TlC4N3 (space group R-3c) by r²SCAN+rVV10 => density 3.92 g/cm^3, ΔE vs. competing phases 395 meV per atom, cohesion energy 5.57 eV atom⁻¹
Li2MnSiO4 (space group Pmn21), double counting: following, kelvin: 600 by PBEsol+DMFT at 600 K, paramagnetic => theoretical energy gap of the paramagnetic state from dynamical mean-field theory 5.0 eV, largest long-lived local moment along one axis in paramagnetic DMFT 4.8 μB, highest DMFT-calculated instantaneous local moment along the quantization axis 4.86 μB
K2SnS2 (space group P2_1/m) by r²SCAN+rVV10 => relative mass loss Δm/m0 for the first S removal step 6.1 %
Ba2CuNS (space group I4mm) by r²SCAN+rVV10 => cell volume per atom 25.9 Å³ per atom
La2Pt2Bi (space group P4/mbm) by DFT-PBE => density 11.28 g/cm^3, ΔE vs. competing phases 4 meV per atom, cohesion energy 5.50 eV atom⁻¹, D(EF) 0.56 per eV per atom
V2Pt3 (space group I4/mmm), element: Pt by PET-OMat, harmonic (on a structure that the potential relaxed and DFT didn't) => frequency of the softest zone-centre optic mode with a machine-learning interatomic potential (negative when imaginary) 67 cm⁻¹, highest Γ-point phonon frequency without LO-TO splitting (machine-learning potential) 284 cm⁻¹, lowest cell-doubling zone-boundary phonon frequency (MLIP, imaginary modes shown as negative) 36 cm⁻¹, MLIP minimum phonon frequency ω_min (negative if imaginary, otherwise 0) 0 cm⁻¹, upper limit of the phonon spectrum predicted by an ML potential 291 cm⁻¹, mean phonon frequency ⟨ω⟩ (MLIP) 160 cm⁻¹
SbTeCl (space group P3m1) by r²SCAN+rVV10 => density 5.06 g/cm^3, ΔE vs. competing phases 4 meV per atom, cohesion energy 2.76 eV atom⁻¹
SrTcO4 (space group I4_1/a) by DFT-PBE => largest atom-resolved magnetic moment 0.38 μB, saturation magnetization 0.00 T, Fermi-level spin polarization magnitude 0.0 %, E(lowest non-FM order) − E(FM) -6 meV per magnetic atom
Lu2SnS4 (space group Fd-3m) by DFT-r2SCAN => heat of formation -1.73 eV atom⁻¹
Mg3Fe3O8 (space group C2/m) by r²SCAN+U => density 4.20 g/cm^3, ΔE vs. competing phases 46 meV per atom
Heusler MgNi2In by DFT-r2SCAN => density 7.44 g/cm^3, ΔE vs. competing phases 13 meV per atom, cohesion energy 3.54 eV atom⁻¹, D(EF) 0.57 per eV per atom
Ca(ClO4)2 (space group Fddd), compare: mixture by PBEsol against the same mixture => energy above the competing phase assemblage at the GGA-PBEsol level 19 meV per atom